Calculated properties

We ran r2SCAN on HfTaB4 (P6/mmm) (at the lattice parameters of HfZrB4) and found that its c-axis resistivity–mean free path product is 9.856 10⁻¹⁶ Ω m².